Computed values

Calculations on CaIr2Ge4 in Pnma with r2SCAN yield a shortest Ir–Ge distance of 2.52 angstrom and a shortest Ca–Ge distance of 2.92 angstrom. Calculations on Ba2SrPt9 in R-3m, no. 166 with r2SCAN yield a dNN(Pt–Pt) of 2.67 angstrom, a shortest Sr–Pt distance of 3.20 angstrom and a shortest Ba–Pt distance of 3.22 angstrom.